First-principles data

- MgCdSTe [R3m], +2% biaxial strain in the (0001) plane: MS1 mean atomic volume 29.6 Å³ per atom